| Compound | Case | Theory | Remark | Result |
|---|---|---|---|---|
| MnP-type NiSi(010)–B–MnP-type NiSi(010) junction with 7 B atoms per nm² | stack order bottom → top, close-packed rows ∥ | RPBE | the same calculation in r2SCAN missed its lab check; an idealized interface | work of separation W_sep at the weakest plane 2.77 J/m^2 |
| (10-18)[1-210] STGB in hcp Ru | - | PBEsol | not checked against measurements; the cut leaves faces that lie above the crystal's plain ones | work of separation 5.26 J/m^2 |
| Σ3 (10-10) twin boundary in corundum Al2O3 | - | PBEsol | not checked against measurements | work of separation 4.36 J/m^2 |
| Σ3 (110) twist grain boundary in bcc Fe | - | PBEsol | not checked against measurements | work of separation 5.30 J/m^2 |
| Sigma-3 (112)[1-10] symmetric tilt grain boundary in face-centred cubic Au | - | RPBE | not checked against measurements | work of separation 1.06 J/m^2 |
| (11-28)[1-100] STGB in hcp Zr | - | RPBE | not checked against measurements; the work of separation may be too high; may not be converged; may depend on the cell's size; the boundary is a wide layer | work of separation 2.67 J/m^2 |
| Σ43 (335)[1-10] symmetric tilt grain boundary in bcc Mo | - | r²SCAN | not checked against measurements | work of separation 4.82 J/m^2 |
| Σ9 (111)/(-1-15)[1-10] asymmetric tilt grain boundary in CsCl-type RuAl | - | RPBE | not checked against measurements | work of separation 3.21 J/m^2 |
| the Σ3 (11-1)/(-1-15)[1-10] asymmetric tilt grain boundary in L12 Al3Sc | - | r²SCAN | not checked against measurements | work of separation 2.03 J/m^2 |
| Σ17 (410)[001] symmetric tilt grain boundary in diamond-structure carbon | - | r²SCAN | not checked against measurements | work of separation 7.34 J/m^2 |
| the Σ13 (320)[001] symmetric tilt grain boundary in fcc Rh | - | r²SCAN | not checked against measurements | work of separation 3.97 J/m^2 |
| (122) twin boundary in C54 TiSi2 | with a the shortest axis and c the longest | PBEsol | not checked against measurements | work of separation 3.06 J/m^2 |